First-principles data

* ScTaO$_{4}$ (scandium tantalate) (I$\bar{4}$m2): LDA calculated direct band gap 2.897 eV